{"compound": "AsCoO₄", "space_group": "C2/m", "system": "under an applied pressure of 2 GPa", "method": "HSE06+D3(BJ)", "lowest zone-center optical phonon frequency (negative if imaginary) [cm^-1]": 253.5}
{"compound": "BClSe", "space_group": "Amm2", "system": "+2% strain along the [010] axis, no transverse cell relaxation", "method": "PET-OMAD-S+D3(BJ) (machine-learned potential)", "remark": "doubtful: it relaxed to a cell whose proportions differ from the given one's by over 8%", "lowest zone-center optical phonon frequency (negative if imaginary) [cm^-1]": 62.98}